Q: What does DFT (r2SCAN) give for Pd substituting for Si in Hf2Si (space group I4/mcm) (25% Pd)?
A: The unit cell dimension a is 6.578 Å, the lattice constant c is 5.202 Å, the average distance from the dopant site to its 10 nearest neighbors is 2.792 Å and the ΔV/V (per-atom volumes) is 1.590 %.

Task: estimate the DFT (r2SCAN) result for NbCu2Al (space group P4/mmm, no. 123).
Answer: unit cell dimension a 2.840 Å, lattice constant c 6.847 Å, crystallographic density Dx 7.426 g cm⁻³, average nearest-neighbor distance ⟨dNN⟩ 2.580 Å and average distance from Al to its 12 nearest neighbors 2.624 Å

Q: What does DFT (r2SCAN) give for As at the Si position (site 1 of 3) in ordered TiSi0.75Ge0.25 (space group P2/m, no. 10) (16.7% As-doped)?
A: The unit cell dimension a is 4.517 Å, the lattice parameter b is 3.628 Å, the lattice constant c is 7.421 Å, the average distance from the dopant site to its 12 nearest neighbors is 2.831 Å and the ΔV/V (per-atom volumes) is 2.527 %.

Task: estimate the DFT (r2SCAN) result for As at the W position in W2B (space group I4/mcm, no. 140) (substitution level 1/16).
Answer: unit cell dimension a 5.590 Å, lattice constant c 4.708 Å, average distance from the dopant site to its 15 nearest neighbors 2.784 Å and ΔV/V (per-atom volumes) -0.057 %

Task: estimate the DFT (r2SCAN) result for Li2MgCoN2 (space group R3m, no. 160) (remark: not the ground state).
Answer: unit cell dimension a 3.463 Å, lattice constant c 16.85 Å, crystallographic density Dx 3.564 g cm⁻³, average nearest-neighbor distance ⟨dNN⟩ 2.057 Å and average distance from Mg to its 10 nearest neighbors 2.350 Å

Q: What does DFT (r2SCAN) give for Ni at the Pd position in Pd6Cu2B (space group Fm-3m, no. 225) (substitution level 1/24)?
A: The unit cell dimension a is 7.891 Å, the average nearest-neighbor distance at the doped site is 1.920 Å and the ΔV/V (per-atom volumes) is -0.961 %.

Task: estimate the DFT (r2SCAN) result for C at the As position (site 2 of 3) in InAl5As6 (space group P-4m2, no. 115) (substitution level 1/12).
Answer: unit cell dimension a 4.005 Å, lattice constant c 16.84 Å, average distance from the dopant site to its 4 nearest neighbors 2.005 Å and ΔV/V (per-atom volumes) -5.089 %

Q: What does DFT (r2SCAN) give for MgAg5Zn (space group P4/mmm)?
A: The unit cell dimension a is 4.146 Å and the lattice constant c is 7.291 Å.